DFT results

We ran r2SCAN with spin–orbit coupling on TiCo2Pd in #123 and found that its magnetocrystalline anisotropy energy per unit volume is 0.62 MJ/m³, its magnetocrystalline energy is 0.099 meV per magnetic atom, its μ₀H_a is 3.7 T, its magnetic hardness parameter √(K/(μ₀M_s²)) is 2.11 and its theoretical maximum energy product is 34 kJ/m³. We ran r2SCAN with spin–orbit coupling on VCo6Al5 in #65 and found that its magnetocrystalline anisotropy energy per unit volume is 0.057 MJ/m³ and its magnetocrystalline energy is 0.0082 meV per magnetic atom. When La3Fe4Ga4 in I-43m is calculated with r2SCAN with spin–orbit coupling, the magnetocrystalline anisotropy energy per unit volume is 0.16 MJ/m³ and the magnetocrystalline energy is 0.057 meV per magnetic atom. When Cr4ZnGaC2 in P-6m2 is calculated with r2SCAN with spin–orbit coupling, the magnetocrystalline anisotropy energy per unit volume is -0.14 MJ/m³ and the magnetocrystalline energy is -0.021 meV per magnetic atom.